Calculated properties

Q: What does r2SCAN give for Sn4Pt2Ni (C2/m)?
A: The electric field gradient Vzz at Ni is -3.73 ×10²¹ V/m², the quadrupole asymmetry parameter for nickel is 0.31, the unsigned quadrupole coupling constant (QCC) of Ni is 14.6 MHz and the maximum nickel nuclear quadrupole resonance (NQR) frequency is 7.42 MHz.

Task: estimate the r2SCAN result for AgMgLa (P-6m2).
Answer: electric field gradient Vzz at La 13.1 ×10²¹ V/m², quadrupole asymmetry parameter for lanthanum 0.00, unsigned quadrupole coupling constant (QCC) of La 65.1 MHz, maximum lanthanum nuclear quadrupole resonance (NQR) frequency 13.9 MHz, electric field gradient Vzz at Mg 1.57 ×10²¹ V/m² and quadrupole asymmetry parameter for magnesium 0.00

Task: estimate the r2SCAN result for Ru3La2Si5 (P4/mnc).
Answer: electric field gradient Vzz at La 6.78 ×10²¹ V/m², quadrupole asymmetry parameter for lanthanum 0.24, unsigned quadrupole coupling constant (QCC) of La 33.8 MHz and maximum lanthanum nuclear quadrupole resonance (NQR) frequency 7.20 MHz

Task: estimate the r2SCAN result for In2Pd9Sc (P4/mmm).
Answer: electric field gradient Vzz at Sc -0.01 ×10²¹ V/m², electric field gradient Vzz at In 0.18 ×10²¹ V/m², quadrupole asymmetry parameter for indium 0.00, unsigned quadrupole coupling constant (QCC) of In 3.38 MHz and maximum indium nuclear quadrupole resonance (NQR) frequency 0.563 MHz

Q: What does r2SCAN give for Ni6EuS8 (R-3)?
A: The electric field gradient Vzz at Eu is -10.8 ×10²¹ V/m², the quadrupole asymmetry parameter for europium is 0.00, the unsigned quadrupole coupling constant (QCC) of Eu is 236 MHz, the maximum europium nuclear quadrupole resonance (NQR) frequency is 70.8 MHz, the electric field gradient Vzz at Ni is -7.87 ×10²¹ V/m² and the quadrupole asymmetry parameter for nickel is 0.15.

Q: What does r2SCAN give for W3Sc2Ba6O18 (R-3m)?
A: The electric field gradient Vzz at Sc is 0.87 ×10²¹ V/m², the quadrupole asymmetry parameter for scandium is 0.00, the unsigned quadrupole coupling constant (QCC) of Sc is 4.63 MHz and the maximum scandium nuclear quadrupole resonance (NQR) frequency is 0.991 MHz.

Task: estimate the r2SCAN result for TiMg14Ca (P-6m2).
Answer: electric field gradient Vzz at Ca 1.49 ×10²¹ V/m², quadrupole asymmetry parameter for calcium 0.06, unsigned quadrupole coupling constant (QCC) of Ca 1.47 MHz, maximum calcium nuclear quadrupole resonance (NQR) frequency 0.314 MHz, electric field gradient Vzz at Ti -0.96 ×10²¹ V/m² and quadrupole asymmetry parameter for titanium 0.01

Q: What does r2SCAN give for Nb2HfSb (Cmcm)?
A: The electric field gradient Vzz at Hf is -15.2 ×10²¹ V/m², the quadrupole asymmetry parameter for hafnium is 0.51, the unsigned quadrupole coupling constant (QCC) of Hf is 1240 MHz, the maximum hafnium nuclear quadrupole resonance (NQR) frequency is 258 MHz, the electric field gradient Vzz at Sb is -2.16 ×10²¹ V/m² and the quadrupole asymmetry parameter for antimony is 0.89.

Task: estimate the r2SCAN result for Pb2Li6O7 (P-1).
Answer: electric field gradient Vzz at Pb -19.0 ×10²¹ V/m² and quadrupole asymmetry parameter for lead 0.80

Q: What does r2SCAN give for Ga3CoY2 (Cm)?
A: The electric field gradient Vzz at Co is 3.67 ×10²¹ V/m², the quadrupole asymmetry parameter for cobalt is 0.18, the unsigned quadrupole coupling constant (QCC) of Co is 37.3 MHz and the maximum cobalt nuclear quadrupole resonance (NQR) frequency is 7.97 MHz.

Task: estimate the r2SCAN result for ZnBa2O3 (C2/c).
Answer: electric field gradient Vzz at Ba -9.73 ×10²¹ V/m², quadrupole asymmetry parameter for barium 0.94, unsigned quadrupole coupling constant (QCC) of Ba 55.5 MHz, maximum barium nuclear quadrupole resonance (NQR) frequency 31.6 MHz, electric field gradient Vzz at Zn 18.8 ×10²¹ V/m² and quadrupole asymmetry parameter for zinc 0.19

Q: What does r2SCAN give for BiInPd6 (P4/mmm)?
A: The electric field gradient Vzz at In is 0.35 ×10²¹ V/m², the quadrupole asymmetry parameter for indium is 0.00, the unsigned quadrupole coupling constant (QCC) of In is 6.48 MHz, the maximum indium nuclear quadrupole resonance (NQR) frequency is 1.08 MHz, the electric field gradient Vzz at Bi is 2.05 ×10²¹ V/m² and the quadrupole asymmetry parameter for bismuth is 0.00.